The reaction Si-O + NH3 → Si-NH2 + H-O of one molecule with one Si-O bond in organosilicate glass (SiCOH) with two methyl groups to three Si (modelled as Si27C18O45H54) (at one 1.64 Å bond picked for a low transition state, with the attacked Si bonded to 3 O and 1 C, and the leaving O to 2 Si at an angle of 130° to the bond, in the product) was studied in r2SCAN+rVV10 (remark: the glass is a bond-switching model), where its QTAIM charge of the attacked Si center equals 3.12 e, its QTAIM charge of the leaving O atom equals -1.51 e, its net atomic charge of the molecule's N from Bader analysis equals -1.59 e and its transferred-H Bader charge equals 0.66 e. Within r2SCAN+rVV10, the reaction Si-H + HCl → Si-Cl + H2 of one molecule with one Si-H bond in hydrogenated amorphous silicon carbonitride (SiCN:H) with 39% H (modelled as Si36N22C28H54) (at one 1.49 Å bond picked as typical, with the attacked Si bonded to 2 H and 2 C, and the leaving H to 1 Si, at the transition state) (remark: the glass is a bond-switching model) is found to have a QTAIM charge of the attacked Si center of 2.70 e, a QTAIM charge of the leaving H atom of -0.21 e, a net atomic charge of the molecule's Cl from Bader analysis of -0.70 e and a transferred-H Bader charge of 0.11 e. Within r2SCAN+rVV10, the reaction Si-H + HCl → Si-Cl + H2 of one molecule with one Si-H bond in a-SiC:H with 42 at.% H (modeled as Si₄₀C₄₄H₆₀) (at one 1.48 Å bond picked as typical, with the attacked Si bonded to H at 1.48, C at 1.85, C at 1.87 and C at 1.89 Å, and the leaving H to 1 Si, with the molecule beside it, before it reacts) (remark: the glass is a bond-switching model) is found to have a QTAIM charge of the attacked Si center of 2.75 e, a QTAIM charge of the leaving H atom of -0.66 e, a net atomic charge of the molecule's Cl from Bader analysis of -0.40 e and a transferred-H Bader charge of 0.34 e.